Crystal & Symmetry & Case & Theory & Result \\
\hline
CaTi$_2$O$_4$ (calcium titanium oxide) & Cmcm & - & r²SCAN+U & modulus of rigidity (G) 98 GPa; Young's modulus 247 GPa \\
Cs6Ta5ReOCl4F30 & P1 & (010) surface, another cut & r²SCAN+rVV10 & surface energy per unit area 0.13 J/m^2 \\